TASK on r²SCAN geometries predicts that SiGe (F-43m) with Zn on 6.25% of the Si sites (1.5×10²¹ cm⁻³) (ordered alloy, periodic array of neutral dopants, at the undoped r2SCAN lattice, no spin-orbit coupling) (remark: not checked against measurements) has a doping-induced shift of the lowest sublevel of the split valence band edge of -0.909 eV, a spectral weight w of the lowest-lying state split from the VB edge of 14 %, a doping-induced shift of the second-lowest VBM-derived level of 0.427 eV and a share of the valence-band-edge spectral weight in the second-lowest split level of 83 %. RPBE ΔSCF on r²SCAN+rVV10 geometries gives a surface Al atom (bonded to 2 Al, and to 2 F and N of the adsorbate; 1.4 Å above the adsorbate-free surface's top heavy atom) beside reacted NF3 (split into N (on Al) and 3 × F (on Al)) on clean Al(111) surface (surface coverage 0.91 nm⁻²) (remark: its lab check passed, but had no case like this; other products may be lower) an Al 2p3/2 core-level binding energy (CLBE, Fermi-level reference, aligned to one measured peak) of 73.74 eV and a XPS chemical shift of Al 2p3/2 from the substrate component of 1.09 eV.